Simulation summary

Within GGA-PBE, NaBSe2 [Amm2] is found to have a bulk modulus K of 21 GPa. Within GGA-PBEsol, FeB-type titanium monosilicide [Pnma] is found to have a bulk modulus K of 156 GPa.